Simulation summary

## tetragonal Ag2Cs3Cl2Br3 (I4/mmm), +2% [110] uniaxial strain
HSE results
theoretical energy band gap: 3.52 eV

## orthorhombic AuKRbAs (Ama2)
TASK results
electron band mass: 0.42 m0

## monoclinic B4NP2As (Cm)
r²SCAN results
remark: without LO-TO splitting
highest Γ-point phonon frequency: 901 cm^-1

## PbS2 (P42/mnm)
r²SCAN results
remark: without LO-TO splitting
highest Γ-point phonon frequency: 309 cm^-1

## tetragonal ZnPd3Ag2 (P4/mmm)
GGA-PBEsol results
density of electronic states g(E) within roughly 0.2 eV on either side of the Fermi level: 0.315 states/eV per atom
G_Hill: 47.50 GPa
Young's modulus (Voigt–Reuss–Hill average): 129.5 GPa
elastic stiffness constant C11: 209.5 GPa
elastic stiffness constant C12: 111.7 GPa
elastic stiffness constant C13: 150.4 GPa

## SrCaNCl (P63mc)
GGA-PBEsol results
lowest optical-branch frequency at the BZ center (negative for an imaginary mode): 49.58 cm^-1
relative permittivity εr (electronic contribution, averaged over directions): 4.780
direction-averaged n(0): 2.186
ne − no: -0.102

## NaCl-type tin selenide
GGA-PBEsol results
remark: without LO-TO splitting
highest Γ-point phonon frequency: 39 cm^-1

## tetragonal BeMgGe2P4 (I-4), -3.6% equibiaxial strain in (001), other strain components zero
GGA-PBEsol results
remark: without LO-TO splitting
highest Γ-point phonon frequency: 611 cm^-1

## Sc2Br4ICl (Cm)
r2SCAN+D3(BJ) results
remark: without LO-TO splitting
highest Γ-point phonon frequency: 310 cm^-1

## orthorhombic CuCoWTi (Pmmm)
DFT-LDA results
average volume per atom: 12.6 Å³ per atom

## LiYS2 (P-3m1)
GGA-PBEsol results
incompressibility: 48 GPa

## tetragonal In2CuSc3 (P4/mmm)
HSE results
theoretical energy band gap: 0.00 eV

## orthorhombic Al2GaNP2 (Imm2)
PBEsol+D3(BJ) results
average volume per atom: 16.5 Å³ per atom

## trigonal PtSnZrS6 (P3m1)
HSE06+D3(BJ) results
average volume per atom: 20.1 Å³ per atom

## rhombohedral MgRb4P2 (R-3m)
GGA-PBEsol results
formation enthalpy: -0.30 eV atom⁻¹

## rhombohedral ordered InAsS0.5Te2.5 (R3m), constrained to the Bi2As2STe5 lattice
rVV10 results
theoretical energy band gap: 0.15 eV